First-principles data

Calculations on a top In atom (originally bonded to 6 F) carrying 3 CF3COO (the surface has 3 F fewer) on (011̄2)-oriented InF₃ surface (1.17 nm² cell) with r2SCAN+rVV10 (remark: a state may be metastable) yield a net Bader charge on the In atom of 2.18 e, a sum of the Bader charges of the ligands of -2.07 e, a displacement of the In atom toward the vacuum of 0.03 Å, a shortest bond length between the In atom and the surface of 2.04 Å and a remaining surface coordination of the In atom, ligands excluded of 3.